{"compound": "(1 0 1)-oriented Ag2InGaSe4 surface", "space_group": "I-4", "method": "r2SCAN", "semilocal ionisation energy [eV]": 5.64, "semilocal electron affinity [eV]": 5.02}